Calculated properties

- C8H8O2Te2 (P-1, #2), at 1.5 GPa: optB88-vdW density of states within about 0.4 eV of the Fermi level 0.094 states/eV per atom
- SrCuTeO6 (P-31m, #162): r2SCAN density of states within about 0.4 eV of the Fermi level 0.286 states/eV per atom, spin polarisation near the Fermi level 51.13 %, largest spin moment on one atom 0.209 μB, energy relative to the P312 order 274.9 meV/atom
- V12GeAs3 (Fm-3): PBEsol density of states within about 0.4 eV of the Fermi level 0.992 states/eV per atom
- CoGe2 (Cmce, #64), +1.5% biaxial strain in the (100) plane: r2SCAN density of states within about 0.4 eV of the Fermi level 0.417 states/eV per atom, energy relative to the unstrained cell 5.196 meV/atom, mean in-plane stress, positive in tension 3.932 GPa
- Sn5Si8C (R3m): LDA density of states within about 0.4 eV of the Fermi level 0.145 states/eV per atom
- Mn12Sn5 (R32, #155), on the lattice of Mn12Ge5: r2SCAN density of states within about 0.4 eV of the Fermi level 0.727 states/eV per atom, spin polarisation near the Fermi level 13.73 %, largest spin moment on one atom 2.481 μB
- Mn2Ge4SeTe5 (C2/m, #12): r2SCAN (remark: not the ground state) density of states within about 0.4 eV of the Fermi level 0.161 states/eV per atom, spin polarisation near the Fermi level -5.22 %, largest spin moment on one atom 4.356 μB
- PbCoS2 (P4/nmm, #129), spins alternating (100) planes: PBEsol density of states within about 0.4 eV of the Fermi level 0.593 states/eV per atom, energy relative to the ferromagnetic start 0.55 meV per Co atom
- Mn2CN2O2 (C2/m, #12): rev-vdW-DF2 density of states within about 0.4 eV of the Fermi level 0.446 states/eV per atom, largest spin moment on one atom 3.169 μB
- HfZr2PdNi3Sb4 (Pm, #6), +0.8% biaxial strain in the (001) plane: PBEsol density of states within about 0.4 eV of the Fermi level 0.495 states/eV per atom, energy relative to the unstrained cell 1.204 meV/atom, mean in-plane stress, positive in tension 1.299 GPa
- BaPdGa (P21/c), on the lattice of CaPdGa: GAM density of states within about 0.4 eV of the Fermi level 0.546 states/eV per atom
- BaFeMnP2 (I-4m2, #119): HSE06 density of states within about 0.4 eV of the Fermi level 0.088 states/eV per atom, spin polarisation near the Fermi level -8.76 %, largest spin moment on one atom 4.134 μB